Formula & Space group & Case & Method & Theoretical smallest direct gap [eV] \\
\hline
cristobalite-type PNO & I2_12_12_1 & -2% (010) biaxial strain & DFT (LDA) & 5.475 \\
HgGa2S2Se2 & C2 & applied [100]–[010] shear of +4.5% & DFT (LDA) & 1.062 \\
Be3ZnSe4 & P-43m & P = 5 GPa & DD-RSH-CAM & 3.890 \\
Cd2ZnS2Te & P3m1 & - & M11 & 4.923 \\